Calculated properties

HISS gives the tetragonal La-Ni-In compound LaNi4In6 (0 0 1) surface [I-42m] (slab thickness = 14.2 Å) an electron work function of 4.3 eV.
DFT (PBEsol) gives the rhombohedral cobalt platinum fluoride CoPtF6 (10-10) surface [R-3] (slab thickness = 5.8 Å) an electron work function of 7.9 eV.
r2SCAN meta-GGA gives the (010) surface of Hf2ZrRhAu2Al3 [Amm2] (11.6 Å film) an electron work function of 3.7 eV.
r2SCAN meta-GGA gives a (100)-oriented film of Ca-Mg-Ga-Al compound CaMgGa2Al (around 11 Å in thickness) an electron work function of 4.0 eV.
r²SCAN+SOC gives the tetragonal La-Zr-Ir compound LaZr2Ir2 (1 0 0) surface [I4/mmm] (slab thickness = 9.0 Å) an electron work function of 3.6 eV.
DFT (PBEsol) gives the monoclinic Pd-Au-Zn compound Pd5Au2Zn2 (0 1 0) surface [C2/m] (slab thickness = 6.0 Å) an electron work function of 5.0 eV.
HSE06 hybrid DFT predicts that the tetragonal Y-Pd-Ga compound Y2PdGa (1 1 0) surface [P4/mmm] (slab thickness = 12.4 Å) has an electron work function of 3.4 eV.
r2SCAN meta-GGA gives the (110) surface of Zr8N2O3 [C2/m] (5.5 Å film) an electron work function of 3.3 eV.
vdW-DF2 predicts that a (110)-oriented film of calcium phosphide CaP3 (approximately 11 Å thick, with As on the outermost P sites) has an electron work function of 4.1 eV.
r2SCAN meta-GGA gives the tetragonal Ir-Cu compound Ir8Cu (1 1 0) surface [I4/mmm] (slab thickness = 22.9 Å) an electron work function of 5.6 eV.
r2SCAN meta-GGA predicts that the rhombohedral Nb-Mo compound NbMo6 (0001) surface [R-3m] (slab thickness = 12.7 Å) has an electron work function of 4.0 eV.
DFT-LDA predicts that the (010) surface of Ag2ZnF5 [Cmcm] (10.8 Å film) has an electron work function of 7.6 eV.
DFT (PBEsol) gives the monoclinic nickel tin antimonide Ni3Sn2Sb2 (0 1 0) surface [Cm] (slab thickness = 8.1 Å) an electron work function of 4.6 eV.
r2SCAN meta-GGA gives the (100) surface of Co3Ni8 [C2/m] (11.3 Å film) an electron work function of 4.6 eV.
DFT (PBEsol) gives a (100)-oriented film of hafnium rhodium silicide HfRhSi (around 13 Å in thickness) an electron work function of 3.2 eV.
HSE06 hybrid DFT gives the (001) surface of Sc2TiNbGe2 [P-4m2] (14.6 Å film) an electron work function of 2.8 eV.